Calculated properties

Li5Cd4 [P-3m1] | MACE-MPA-0 (machine-learned potential) | C$_{44}$ 13.45 GPa | polycrystalline Poisson's ratio ν (Hill average) 0.249 | polycrystalline longitudinal sound velocity 3.240 km s⁻¹ | transverse acoustic velocity v$_{T}$ in polycrystalline form 1.872 km s⁻¹ | θ$_{D}$ from the mean sound velocity 232.2 K
MoCrN [P4/nmm] | MACE-MPA-0 (machine-learned potential) | C$_{44}$ 65.74 GPa | polycrystalline Poisson's ratio ν (Hill average) 0.351 | polycrystalline longitudinal sound velocity 6.867 km s⁻¹ | transverse acoustic velocity v$_{T}$ in polycrystalline form 3.292 km s⁻¹ | θ$_{D}$ from the mean sound velocity 498.0 K
RbNaMgSe2 [I-4m2] | PET-OMat-S (machine-learned potential) | C$_{44}$ 1.45 GPa | polycrystalline Poisson's ratio ν (Hill average) 0.334
Zn$_{2}$Hg$_{3}$Te$_{5}$ [I$\bar{4}$m2] | SevenNet-l3i5 (machine-learned potential) | C$_{44}$ 20.84 GPa | polycrystalline Poisson's ratio ν (Hill average) 0.328 | polycrystalline longitudinal sound velocity 2.891 km s⁻¹ | transverse acoustic velocity v$_{T}$ in polycrystalline form 1.461 km s⁻¹ | θ$_{D}$ from the mean sound velocity 150.9 K
AgIrCu [P4/nmm] | PET-OMat-S (machine-learned potential) | C$_{44}$ 65.79 GPa | polycrystalline Poisson's ratio ν (Hill average) 0.364 | polycrystalline longitudinal sound velocity 4.068 km s⁻¹ | transverse acoustic velocity v$_{T}$ in polycrystalline form 1.882 km s⁻¹ | θ$_{D}$ from the mean sound velocity 258.0 K
RbCdSb [P6$_{3}$/mmc] | PBEsol | C$_{44}$ 10.33 GPa | polycrystalline Poisson's ratio ν (Hill average) 0.235 | polycrystalline longitudinal sound velocity 2.976 km s⁻¹ | transverse acoustic velocity v$_{T}$ in polycrystalline form 1.752 km s⁻¹ | θ$_{D}$ from the mean sound velocity 174.8 K
SbGaO$_{2}$S [P4mm] | vdW-DF2 | C$_{44}$ -51.29 GPa
Mg4ZnS5 [I-4m2] | PET-OMat-S (machine-learned potential) | C$_{44}$ 29.58 GPa | polycrystalline Poisson's ratio ν (Hill average) 0.334 | polycrystalline longitudinal sound velocity 5.997 km s⁻¹ | transverse acoustic velocity v$_{T}$ in polycrystalline form 2.998 km s⁻¹ | θ$_{D}$ from the mean sound velocity 354.6 K
MgLu2SiO6 [R-3] | PBEsol | C$_{44}$ 59.01 GPa | max. Γ phonon freq. (computed cell) 758.3 1/cm | polycrystalline Poisson's ratio ν (Hill average) 0.291 | polycrystalline longitudinal sound velocity 5.575 km s⁻¹ | transverse acoustic velocity v$_{T}$ in polycrystalline form 3.028 km s⁻¹ | θ$_{D}$ from the mean sound velocity 465.5 K
AgNiP [P$\bar{6}$m2] | PBEsol | C$_{44}$ -0.13 GPa
InGa$_{4}$Sb$_{2}$As$_{3}$ [R3m] | PBEsol | C$_{44}$ 27.24 GPa | polycrystalline Poisson's ratio ν (Hill average) 0.279 | empirically estimated Vickers hardness 4.428 GPa | polycrystalline longitudinal sound velocity 4.175 km s⁻¹ | transverse acoustic velocity v$_{T}$ in polycrystalline form 2.313 km s⁻¹ | θ$_{D}$ from the mean sound velocity 258.6 K
Pb3Si11 [I-4m2] | PET-OMat-S (machine-learned potential) | C$_{44}$ 43.16 GPa | polycrystalline Poisson's ratio ν (Hill average) 0.273 | polycrystalline longitudinal sound velocity 4.870 km s⁻¹ | transverse acoustic velocity v$_{T}$ in polycrystalline form 2.723 km s⁻¹ | θ$_{D}$ from the mean sound velocity 311.8 K
NiAu$_{4}$Cu$_{2}$ [I4/mmm] | EAM (force field) | C$_{44}$ 59.38 GPa | polycrystalline Poisson's ratio ν (Hill average) 0.383 | polycrystalline longitudinal sound velocity 3.310 km s⁻¹ | transverse acoustic velocity v$_{T}$ in polycrystalline form 1.441 km s⁻¹ | θ$_{D}$ from the mean sound velocity 193.4 K
Cd2AgAu5 [I4/mmm] | PET-OMAD-S (machine-learned potential) | C$_{44}$ 29.42 GPa | max. Γ phonon freq. (computed cell) 158.2 1/cm | polycrystalline Poisson's ratio ν (Hill average) 0.414 | polycrystalline longitudinal sound velocity 3.164 km s⁻¹ | transverse acoustic velocity v$_{T}$ in polycrystalline form 1.210 km s⁻¹ | θ$_{D}$ from the mean sound velocity 157.7 K
NiCo$_{2}$Sn$_{2}$ [P3m1] | PET-OMat-S (machine-learned potential) | C$_{44}$ 45.29 GPa | polycrystalline Poisson's ratio ν (Hill average) 0.317 | polycrystalline longitudinal sound velocity 4.738 km s⁻¹ | transverse acoustic velocity v$_{T}$ in polycrystalline form 2.451 km s⁻¹ | θ$_{D}$ from the mean sound velocity 326.4 K
Mg$_{2}$Rh$_{4}$AlSi [P4/mmm] | MACE-MPA-0 (machine-learned potential) | C$_{44}$ 88.34 GPa | polycrystalline Poisson's ratio ν (Hill average) 0.281 | polycrystalline longitudinal sound velocity 6.108 km s⁻¹ | transverse acoustic velocity v$_{T}$ in polycrystalline form 3.369 km s⁻¹ | θ$_{D}$ from the mean sound velocity 464.8 K